Calculations on Mo(N(CH₃)₂)4* -> Mo(CH₃NCH₂)(N(CH₃)₂)3* + H* on Mo(321) with 5.4×10¹⁴ CH₃ cm⁻² preadsorbed (1.67 nm² cell) with RPBE//rev-vdW-DF2 (remark: the layer rearranges into a higher form than its reference, and a lower one may exist; the search may have missed a lower arrangement of the layer) yield an E_a,app (from the gas-phase reactant) of 2.84 eV and a TS energy shift, covered minus clean surface, gas-referenced of 3.21 eV.